First-principles data

Crystal  Functional  Remark  Calculated Tauc optical gap [eV]  Refractive index at a wavelength of 633 nm
a-Si0.65Al0.23Ba0.12O1.306N0.306  r2SCAN with HSE06's shift  a learned potential made the glass  5.348  1.652
a-Al0.58Sr0.42O0.618N0.448  r2SCAN with HSE06's shift  a learned potential made the glass  3.196  1.939
a-(SiO2)0.73(Na2O)0.124(BaO)0.146  r2SCAN with HSE06's shift  a learned potential made the glass  5.953  1.531
a-(Ta2O5)0.424(Nb2O5)0.271(WO3)0.305  r2SCAN with HSE06's shift  a learned potential made the glass  4.142  2.062